{"compound": "Pt4In", "space_group": "Imma", "system": "(001) surface, 6.9 Å film", "method": "r²SCAN+D3(BJ)-ATM+SOC", "density of states within about 0.2 eV of the Fermi level [states/eV per atom]": 0.942}
{"compound": "AgCuNiSn", "space_group": "Ama2", "system": "(010) face, 4.5-Å-thick slab", "method": "HSE06", "remark": "doubtful: it includes the strain energy of another functional's geometry", "surface energy [J/m²]": 0.8}